W(NtBu)2(NMe2)2 adsorbed on bare Al(111), coverage 0.69 per nm², intact; rev-vdW-DF2; shortest bond from adsorbate N to surface Al: 2.04 Å
NH2 adsorbed on Al/Co-terminated CoAl(110) precovered with 3.3 I per nm², 0.91 nm² cell; rev-vdW-DF2; shortest bond from adsorbate N to surface Al: 1.93 Å; shortest bond from adsorbate N to surface Co: 2.01 Å; longest N-H bond length within the adsorbate: 1.03 Å